DFT results

formula  symmetry  method  average Ca Bader charge [e]  average Ag Bader charge [e]  average Si Bader charge [e]  average P Bader charge [e]
Ca3Ag3SiP2  P-62m  r2SCAN  1.40  -0.24  -0.58  -1.46